Simulation summary

PBEsol gives CdI₃ [#5] an average bond length from I to its 2 closest atoms of 2.832 Å.
r2SCAN+D3(BJ) predicts that Ag₂BrICl₂ [#1] has an average bond length from I to its 2 closest atoms of 2.767 Å.
r2SCAN+D3(BJ) gives Pd₂Te₂IBr₃ [#6] an average bond length from I to its 2 closest atoms of 3.080 Å and an average bond length from Br to its 2 closest atoms of 2.759 Å.
r2SCAN gives Cs₂Cu₂Cl₂IBr [#38] an average bond length from I to its 2 closest atoms of 2.593 Å.
HSE06+D3 predicts that ScClI₂ [#12] has an average bond length from I to its 2 closest atoms of 2.879 Å.